1. Pd<sub>2</sub>Au<sub>6</sub>Al (C2/m), (110) facet, 8.7 Å film: HSE12s E<sub>vac</sub> − E<sub>F</sub> 4.7 eV